{"compound": "TiW₂Mn", "space_group": "F-43m", "system": "(110) face, 4.3-Å-thick slab", "method": "rMS-RPBEl", "E_vac − EF [eV]": 4.30}
{"compound": "YPdBC", "space_group": "P4/nmm", "system": "(100) face, 7.4-Å-thick slab", "method": "r²SCAN+D3(BJ)", "remark": "doubtful", "E_vac − EF [eV]": 3.37}
{"compound": "RhSn₄", "space_group": "I4₁/acd", "system": "(001) face, 11.6-Å-thick slab", "method": "WC", "E_vac − EF [eV]": 4.23}
{"compound": "L12 zirconium trialuminide", "system": "(111) face, 11.8-Å-thick slab", "method": "TASK", "E_vac − EF [eV]": 4.22, "measured": "ZrAl3 (phase not stated): work function = 3.31 eV (1400 K, approximate)"}
{"compound": "IrRh2Al3", "space_group": "P4/mmm", "system": "(101) surface, 11.3 Å film", "method": "HSE12", "E_vac − EF [eV]": 3.89}
{"compound": "FeCoPtNi", "space_group": "I-4m2", "system": "(100) face, 5.5-Å-thick slab", "method": "HISS", "E_vac − EF [eV]": 4.52}
{"compound": "BaRh₂B₂", "space_group": "I4/mmm", "system": "(101) face, 11.0-Å-thick slab", "method": "rMS-RPBEl", "E_vac − EF [eV]": 3.61}
{"compound": "MgSc4AgZn2", "space_group": "R-3m", "system": "(11-20) surface, 11.9 Å film", "method": "optB88-vdW", "E_vac − EF [eV]": 4.01}
{"compound": "Ti₂Ga₃", "space_group": "P4/m", "system": "(110) face, 13.2-Å-thick slab", "method": "HSE06", "E_vac − EF [eV]": 3.69}
{"compound": "WPt5", "space_group": "R32", "system": "(10-10) surface, 5.5 Å film", "method": "HSE06", "E_vac − EF [eV]": 5.06}
{"compound": "Ta2Rh3", "space_group": "Fdd2", "system": "(010) surface, 13.1 Å film", "method": "r²SCAN+SOC", "E_vac − EF [eV]": 4.47}
{"compound": "SrRhSn", "space_group": "P4/nmm", "system": "(100) face, 13.4-Å-thick slab", "method": "r²SCAN+SOC", "E_vac − EF [eV]": 3.11}
{"compound": "TiAlN", "space_group": "I-4m2", "system": "(100) face, 8.3-Å-thick slab", "method": "HSE06", "E_vac − EF [eV]": 3.30}
{"compound": "CdSn2As2", "space_group": "R-3m", "system": "(11-20) surface, 8.1 Å film", "method": "optB88-vdW", "E_vac − EF [eV]": 4.62}
{"compound": "CaVGe₃", "space_group": "P6₃/mmc", "system": "(10-10) face, 21.3-Å-thick slab", "method": "LDA", "E_vac − EF [eV]": 4.09}
{"compound": "Ta₃W₄Mo₂", "space_group": "P-3m1", "system": "(10-10) face, 7.8-Å-thick slab", "method": "HSE06", "E_vac − EF [eV]": 4.03}
{"compound": "LaCu2P2", "space_group": "P4/nmm", "system": "(100) surface, 8.4 Å film", "method": "vdW-DF2", "E_vac − EF [eV]": 4.27}
{"compound": "AuCuIn", "space_group": "I4mm", "system": "(110) surface, 9.6 Å film", "method": "BLYP", "E_vac − EF [eV]": 4.12}
{"compound": "Fe₄CoPt₃", "space_group": "I4/mmm", "system": "(100) face, 7.5-Å-thick slab", "method": "HSE06", "remark": "doubtful: the cells may be in different spin or electronic states, so their differences needn't come from the stated change", "E_vac − EF [eV]": 4.61}
{"compound": "Ti6Bi2P", "space_group": "P-62m", "system": "(10-10) surface, 12.5 Å film", "method": "PBEsol", "E_vac − EF [eV]": 4.01}
{"compound": "Ti₂Co", "space_group": "I4/mmm", "system": "(110) face, 10.4-Å-thick slab", "method": "BLYP", "E_vac − EF [eV]": 3.04}
{"compound": "V₂WSi₂", "space_group": "P4/mbm", "system": "(100) face, 12.9-Å-thick slab", "method": "LDA", "E_vac − EF [eV]": 4.67}
{"compound": "TiTa₆Nb₂", "space_group": "P-3m1", "system": "(0001) face, 17.0-Å-thick slab", "method": "HSE06", "E_vac − EF [eV]": 3.86}
{"compound": "Ca₂PdAu", "system": "(010)-oriented film, slab thickness of about 9 Å, indexed in the ordered cell, Au atoms nearest the surface replaced with Cu", "method": "HSE06", "E_vac − EF [eV]": 2.89}
{"compound": "MgHfPt₂Sb₂", "space_group": "I-42d", "system": "(110) face, 6.7-Å-thick slab", "method": "PBEsol", "E_vac − EF [eV]": 4.32}
{"compound": "YIrPtSi₂", "space_group": "P4/nmm", "system": "(100) face, 8.2-Å-thick slab", "method": "HSE12", "E_vac − EF [eV]": 4.50}
{"compound": "CsCl-type thorium monoantimonide", "system": "(110) face, 13.5-Å-thick slab", "method": "r2SCAN", "E_vac − EF [eV]": 3.52}
{"compound": "TiAl₂", "space_group": "Pmmn", "system": "(010) face, 3.7-Å-thick slab", "method": "PBEsol", "E_vac − EF [eV]": 3.85}
{"compound": "SrAuP", "space_group": "I4₁md", "system": "(100) face, 8.5-Å-thick slab", "method": "rev-vdW-DF2", "remark": "doubtful", "E_vac − EF [eV]": 3.35}
{"compound": "Yb₃Co", "space_group": "Pnma", "system": "(100) face, 10.7-Å-thick slab", "method": "HSE06", "E_vac − EF [eV]": 2.68}
{"compound": "LaAuInGa2", "space_group": "Imm2", "system": "(100) surface, 8.7 Å film", "method": "r²SCAN+D3(BJ)", "E_vac − EF [eV]": 4.00}
{"compound": "InTeS2", "space_group": "R-3m", "system": "(11-20) surface, 7.5 Å film", "method": "r²SCAN+D3(BJ)-ATM", "E_vac − EF [eV]": 4.58}